DFT results

LaSi2NbO8 (I-4m2), (100) surface, 3.5 Å film
functional: PBE
IP: 6.66 eV

tin(II) fluoride (SnF2) (Fm-3m), (111) surface, 13.4 Å film
functional: PBEsol
remark: doubtful
E_vac − E_CBM: 2.12 eV